First-principles data

Q: What does HISS give for BaEuAg2Cu2Ge4 (No. 21)?
A: The electronic DOS in a window of about ±0.2 eV centered on the Fermi energy is 0.291 states/eV per atom, the spin polarization near EF is 0.49 % and the max. atomic spin moment ms is 6.968 μB.